## BaOs₂O₆ [P3̄1m, No. 162], 189Os Mössbauer effect
r2SCAN results
osmium isomer shift δ_IS (rel. to Ir-189 source): -0.01 mm/s

## Ba2SrOsO6 [I4/m], 189Os Mössbauer spectrum
r2SCAN results
osmium isomer shift δ_IS (rel. to Ir-189 source): -1.08 mm/s

## Na₂Tl₃OsO₆ [C2/m, No. 12], 189Os Mössbauer effect
r2SCAN results
osmium isomer shift δ_IS (rel. to Ir-189 source): -1.46 mm/s

## V₆ReOs [P4/mmm, No. 123], 189Os Mössbauer effect
r2SCAN results
osmium isomer shift δ_IS (rel. to Ir-189 source): -1.87 mm/s

## Tl3AcOs2O9 [P-3m1], 189Os Mössbauer spectrum
r2SCAN results
osmium isomer shift δ_IS (rel. to Ir-189 source): -0.68 mm/s

## Rb2BaOsO6 [R-3], 189Os Mössbauer spectrum
r2SCAN results
osmium isomer shift δ_IS (rel. to Ir-189 source): -2.86 mm/s

## NaY₂OsO₆ [P2₁/c, No. 14], 189Os Mössbauer effect
r2SCAN results
osmium isomer shift δ_IS (rel. to Ir-189 source): -0.18 mm/s

## Ag₆OsF₁₂ [R3̄, No. 148], 189Os Mössbauer effect
r2SCAN results
osmium isomer shift δ_IS (rel. to Ir-189 source): 0.52 mm/s

## double perovskite LiLa₂OsO₆, 189Os Mössbauer effect
r2SCAN results
osmium isomer shift δ_IS (rel. to Ir-189 source): -0.22 mm/s

## RuB2-type OsB₂, 189Os Mössbauer effect
r2SCAN results
osmium isomer shift δ_IS (rel. to Ir-189 source): 0.29 mm/s

## VOs [Pm3̄m, No. 221], 189Os Mössbauer effect
r2SCAN results
osmium isomer shift δ_IS (rel. to Ir-189 source): -1.07 mm/s
quadrupolar coupling constant at the Os nucleus: 0.00 mm/s

## Na₆OsO₆ [R3̄, No. 148], 189Os Mössbauer effect
r2SCAN results
osmium isomer shift δ_IS (rel. to Ir-189 source): -0.90 mm/s